Computed values

When the Al vacancy complexed with substitutional O on the N site at the 180° (21-30) domain wall in wurtzite AlN (an IDB* with a kink every 2½ cells, whose step moves those kinks, charge -2, defect at (0.333, 0.667, 0) and (0.333, 0.667, -0.5) of the non-polar parent's cell, one defect per 82 Å² of wall) is calculated with r²SCAN+rVV10 (remark: not checked against measurements; the defect partly reverses its neighbours; a well on the path isn't counted; uncorrected for its images' field, which can attract the wall), the largest overall uphill energy for the domain wall to get past the defect, easier of the two directions is 1.431 eV and the ΔE_barrier for the DW to pass the defect, overall, harder direction is 2.181 eV.
We ran r²SCAN on r²SCAN+rVV10 geometries on substitutional La_Hf defect at the (100) 180° domain wall of Pca2_1 Hf0.5Zr0.5O2 (with the tetragonal pattern reversed and the polar layers in register, cations ordered in planes that alternate along c, charge -1, defect at (0, 0, 0) of the non-polar parent's cell, one defect per 51 Å² of wall, wall moving with oxygen crossing the cation plane) (remark: not checked against measurements; the wall slides freely from some places; uncorrected for its images' field, which can attract the wall) and found that its largest overall uphill energy for the domain wall to get past the defect, easier of the two directions is 0.483 eV and its ΔE_barrier for the DW to pass the defect, overall, harder direction is 0.551 eV.
We ran r²SCAN+rVV10 on the Al_Hf–V_O defect pair at a 90° head-to-tail domain wall on the (011) plane of ferroelectric HfO2 (Pca21) (a twin that exchanges b and c, by the operation (a,c,b), charge +1, defect at (0, 0, 0) and (0.25, -0.25, -0.25) of the non-polar parent's cell, 3-fold O site, one defect per 74 Å² of wall, wall moving with oxygen staying in its cation tetrahedron) (remark: not checked against measurements; the periodic cell distorts the wall's potential step; the wall slides freely from some places; only estimated from the clean wall's barrier; uncorrected for its images' field, which can attract the wall) and found that its largest overall uphill energy for the domain wall to get past the defect, easier of the two directions is 0.946 eV and its ΔE_barrier for the DW to pass the defect, overall, harder direction is 0.946 eV.
When wurtzite AlN with Sc on an Al site paired with a vacant N site at the 180° domain wall on (10-10) (the zigzag inversion boundary IDB*, charge +1, defect at (0.333, 0.667, 0) and (-0.333, 0.333, 0) of the non-polar parent's cell, one defect per 185 Å² of wall, wall moving held flat) is calculated with r²SCAN+rVV10 (remark: not checked against measurements; the path didn't fully converge; uncorrected for its images' field, which can attract the wall), the largest overall uphill energy for the domain wall to get past the defect, easier of the two directions is 6.378 eV and the ΔE_barrier for the DW to pass the defect, overall, harder direction is 6.384 eV.
When substitutional La_Hf defect at the (010) 180° domain wall of Pca2_1 HfO2 (with the tetragonal pattern kept and the polar layers in register, charge -1, defect at (0, 0, 0) of the non-polar parent's cell, one defect per 53 Å² of wall, wall moving with oxygen staying in its cation tetrahedron) is calculated with LDA on r²SCAN+rVV10 geometries (remark: not checked against measurements; uncorrected for its images' field, which can attract the wall), the largest overall uphill energy for the domain wall to get past the defect, easier of the two directions is 0.481 eV and the ΔE_barrier for the DW to pass the defect, overall, harder direction is 0.719 eV.
We ran LDA on r²SCAN+rVV10 geometries on substitutional Y_Hf defect at the (110) 180° domain wall of Pca2_1 HfO2 (with the tetragonal pattern reversed and the polar layers in register, charge -1, defect at (0, 0, 0) of the non-polar parent's cell, one defect per 73 Å² of wall, wall moving with oxygen crossing the cation plane) (remark: not checked against measurements; depends on the cell's width; uncorrected for its images' field, which can attract the wall) and found that its largest overall uphill energy for the domain wall to get past the defect, easier of the two directions is 0.316 eV and its ΔE_barrier for the DW to pass the defect, overall, harder direction is 0.359 eV.
When polar orthorhombic Pca2₁ Hf0.5Zr0.5O2 with an O vacancy at the 180° domain wall on (010) (with the tetragonal pattern kept and the polar layers in register, cations ordered in planes that alternate along c, charge +1, defect at (0.25, 0.75, 0.25) of the non-polar parent's cell, 3-fold O site, one defect per 53 Å² of wall, wall moving with oxygen staying in its cation tetrahedron) is calculated with PBEsol on r²SCAN+rVV10 geometries (remark: not checked against measurements; the wall slides freely from some places; uncorrected for its images' field, which can attract the wall), the largest overall uphill energy for the domain wall to get past the defect, easier of the two directions is 0.251 eV and the ΔE_barrier for the DW to pass the defect, overall, harder direction is 0.278 eV.
When polar orthorhombic Pca2₁ ZrO2 with Y on an Zr site paired with a vacant O site at the 180° domain wall on (100) (with the tetragonal pattern reversed and the polar layers in register, charge +1, defect at (0, 0, 0) and (-0.25, -0.25, 0.25) of the non-polar parent's cell, 3-fold O site, one defect per 51 Å² of wall, wall moving with oxygen crossing the cation plane) is calculated with r²SCAN+rVV10 (remark: not checked against measurements; the wall slides freely from some places; uncorrected for its images' field, which can attract the wall), the largest overall uphill energy for the domain wall to get past the defect, easier of the two directions is 1.168 eV and the ΔE_barrier for the DW to pass the defect, overall, harder direction is 1.236 eV.
When Fe in place of Ti paired with a vacancy of O at the head-to-tail 90° domain wall on (101) in tetragonal PbTiO3 (charge +1, defect at (0.5, 0.5, 0.5) and (1, 0.5, 0.5) of the non-polar parent's cell, one defect per 89 Å² of wall) is calculated with PBEsol on r²SCAN+rVV10 geometries (remark: not checked against measurements; the periodic cell distorts the wall's potential step; uncorrected for its images' field, which can attract the wall; a lower bound), the largest overall uphill energy for the domain wall to get past the defect, easier of the two directions is 0.061 eV and the ΔE_barrier for the DW to pass the defect, overall, harder direction is 0.496 eV.
When Si in place of Hf at the 180° domain wall on (010) in polar orthorhombic (Pca21) HfO2 (with the tetragonal pattern kept and the polar layers in register, charge 0, defect at (0, 0, 0) of the non-polar parent's cell, one defect per 53 Å² of wall, wall moving with oxygen staying in its cation tetrahedron) is calculated with r²SCAN+rVV10 (remark: not checked against measurements; the wall slides freely from some places), the largest overall uphill energy for the domain wall to get past the defect, easier of the two directions is 1.204 eV and the ΔE_barrier for the DW to pass the defect, overall, harder direction is 1.205 eV.